Computed values

1. In-Ga-Zn oxide (amorphous, 3:1:1 metal atomic ratio), Ga atom (neighbours O at 1.88, 1.93, 1.95, 1.95 and 1.98 Å; nearest metal Zn at 2.90 Å; 2.38 Å from the defect) at interstitial H (charge +1; as a hydroxyl; nearest metals Ga at 2.4 Å, In at 2.6 Å, Ga at 2.6 Å, In at 2.9 Å and In at 2.9 Å): DFT-r2SCAN (remark: not checked against measurements; a learned potential made the glass; without the cell's charged background, about 0.2 eV higher per unit of positive charge; with the core hole its sign may differ) initial-state Ga 1s core-level binding energy shift relative to the Ga average in the defect-free film 0.00 eV, initial-state chemical shift of the Ga 1s XPS binding energy from the same atom's defect-free value 0.27 eV
2. In-Ga-Zn oxide (amorphous, 2:1:1 metal atomic ratio), Ga atom (with a share of the trapped electrons; neighbours O at 1.85, 1.85 and 2.00 Å; nearest metal Ga at 2.43 Å; 1.7 Å from the defect) at an O vacancy (charge 0; the missing O was bonded to 1 In and 2 Ga; nearest metals Ga at 1.1 Å, Ga at 1.7 Å, In at 2.6 Å, In at 3.0 Å and Zn at 3.3 Å): DFT-r2SCAN (remark: not checked against measurements; a learned potential made the glass; with the core hole its sign may differ) initial-state Ga 1s core-level binding energy shift relative to the Ga average in the defect-free film -0.07 eV, initial-state chemical shift of the Ga 1s XPS binding energy from the same atom's defect-free value 0.13 eV
3. amorphous In-Ga-Zn oxide (In:Ga:Zn = 1:4:1), Ga atom (bonded to 4 O; 2.25 Å from the defect) at an O vacancy with one H 2.5 Å away (charge +1; as H on metal; the missing O was bonded to 3 Ga; the metals nearest to the vacant site are Ga at 1.8 Å, Ga at 2.2 Å, Ga at 2.3 Å, Zn at 2.8 Å and Ga at 3.1 Å): DFT-r2SCAN (remark: not checked against measurements; a learned potential made the glass; without the cell's charged background, about 0.2 eV higher per unit of positive charge; with the core hole its sign may differ) initial-state Ga 1s core-level binding energy shift relative to the Ga average in the defect-free film 0.26 eV, initial-state chemical shift of the Ga 1s XPS binding energy from the same atom's defect-free value -0.12 eV
4. amorphous In-Ga-O with In:Ga = 1:5, Ga atom (with a share of the trapped electrons; neighbours O at 1.89, 2.00 and 2.04 Å; nearest metal Ga at 2.83 Å; 1.51 Å from the defect) at an O vacancy (charge 0; the missing O was bonded to 4 Ga; nearest metals Ga at 1.5 Å, Ga at 2.0 Å, Ga at 2.3 Å, Ga at 2.4 Å and Ga at 3.3 Å): DFT-r2SCAN (remark: not checked against measurements; a learned potential made the glass; with the core hole its sign may differ) initial-state Ga 1s core-level binding energy shift relative to the Ga average in the defect-free film -0.08 eV, initial-state chemical shift of the Ga 1s XPS binding energy from the same atom's defect-free value -0.26 eV